With transition-state theory on optB88-vdW//r2SCAN+rVV10, we obtain for the reaction HfCp(NMe2)3 → C11H22HfN3* + H* (by C-H scission; HfCp(NMe2)3 = (cyclopentadienyl)tris(dimethylamido)hafnium) at a full inhibitor layer of thiophene (bound by thiophene → C4H4S*; 2.7 per nm²) on bare (110) face of tungsten (1.48 nm² supercell, gas pressure 10 Pa) (remark: not checked against measurements; a product has no bond to the surface, and might desorb; with estimated vibrations) a log10 of the reverse rate constant in s⁻¹ (250 °C) of 10.2.